Computed values

Hf₃TiSe₆Te₂ (space group P2/m, No. 10) / optB88-vdW / mean density of states in a window of roughly ±0.4 eV centred on EF 0.312 states/eV per atom
Rb2CaZnF6 (space group Fm-3m), S substituting for F, 1 in 24 / SevenNet-0 (machine-learned potential) / substitution energy 5.1 eV
Sr₂ZrPbO₆ (space group R3, No. 146) / PBEsol / formation energy per atom -2.6 eV atom⁻¹
RbNaPb₂SbAs (space group Cm, No. 8) / PBEsol / V/N 34 Å3/atom
(100)-oriented Y₄ZnGa₃ surface (space group Imm2, No. 44), t_film = 7.9 Å / HSE06 / mean density of states in a window of roughly ±0.2 eV centred on EF 0.494 states/eV per atom
VNi₂Te₃ (space group P2₁/m, No. 11) / HSE06+D3(BJ) (remark: doubtful: it includes the strain energy of another functional's geometry) / formation energy per atom -0.3 eV atom⁻¹
BaO₂F (space group R3m, No. 160), S on the O site (4-fold site), 1 in every 16 substituted / r2SCAN+SOC / mean density of states in a window of roughly ±0.4 eV centred on EF 0.638 states/eV per atom
HfSnO4 (space group I-4m2), neutral Sn vacancy, 30-atom cell, from the pure elements / r²SCAN / energy of formation 12.2 eV
NbNiSi2 (space group P4/nmm), (100) surface, 8.9 Å film / TM (remark: doubtful: it includes the strain energy of another functional's geometry) / γ_surf 2.8 J/m2
Sr₃AsClBr₂ (space group P4/mmm, No. 123), neutral Br-on-Cl antisite, 28-atom simulation cell, with respect to the elemental phases / PET-OMat-S+D3(BJ) (machine-learned potential) / energy of formation 0.4 eV
GeSi₇ (space group P2/c, No. 13), As on the Ge site, 1 in every 4 substituted / LDA (remark: doubtful: it includes the strain energy of another functional's geometry) / substitution energy 0.3 eV
Pb₄Sn₂S₃Te₃ (space group P3m1, No. 156), neutral Sn self-interstitial, 48-atom simulation cell, with respect to the elemental phases / LAK (remark: doubtful: it includes the strain energy of another functional's geometry) / energy of formation 3.1 eV
Ir₁₂Ni₃Ru (space group Immm, No. 71) / PET-OMat-S (machine-learned potential) / V/N 14 Å3/atom
Rh4CuAl5 (space group P4/mmm), Co substituting for Rh (site 2 of 2), 1 in 16 / r2SCAN+rVV10 / mean density of states in a window of roughly ±0.4 eV centred on EF 0.251 states/eV per atom
Rb₂NaNbOF₅ (space group I4mm, No. 107), neutral F-site vacancy (4-fold site), 30-atom supercell / HSE06 (remark: doubtful: the average over energy may be far from the value at the Fermi level itself, and can even change the other way) / mean density of states in a window of roughly ±0.4 eV centred on EF 0.200 states/eV per atom
(010)-oriented HfNiSi₃ surface (space group Cmmm, No. 65), t_film = 10.1 Å / PBEsol / work function Φ 5.4 eV